Computed values

[DFT-PBE] NaLi2CuTiSe4 (#111) (remark: doubtful: the cell and its end members may not have kept one structure): NaCu3TiSe4–NaLi3TiSe4 mixing energy (P-43m endmembers as reference) = -9.633 meV per atom
[DFT-PBEsol] VWSi4 (#65): atomic volume = 13.1 Å3/atom